Simulation summary

Calculations on ZrPdGa (space group No. 187) with GGA-PBEsol (remark: doubtful) yield a D(E) averaged from about 0.2 eV below to about 0.2 eV above E_F of 0.585 states/eV per atom.